DFT results

kesterite-type copper magnesium tin selenide by r²SCAN → calculated band gap 0.26 eV